We ran r²SCAN+U+rVV10 on cubic MnHgCs<sub>2</sub>Cl<sub>6</sub> (space group Fm-3m) and found that its mean electron effective mass is 0.32 m_e.

We ran r²SCAN+D4 on orthorhombic CuLuS<sub>2</sub> (space group Pnma) and found that its mean electron effective mass is 0.69 m_e.

We ran r²SCAN on InSeI (space group Pnma) and found that its mean electron effective mass is 0.25 m_e.

When GeNCl (space group Pca21) is calculated with r²SCAN, the mean electron effective mass is 0.45 m_e.

When orthorhombic AgLi<sub>3</sub>S<sub>2</sub> (space group Ibam) is calculated with r²SCAN+rVV10, the mean electron effective mass is 0.43 m_e.

We ran r²SCAN+rVV10 on V2O5 (space group Cmcm) and found that its mean electron effective mass is 0.38 m_e.

We ran r²SCAN on tetragonal AgLuSe<sub>2</sub> (space group P-42<sub>1</sub>m) and found that its mean electron effective mass is 0.48 m_e.

When delafossite AgLuO<sub>2</sub> is calculated with r²SCAN, the mean electron effective mass is 0.55 m_e.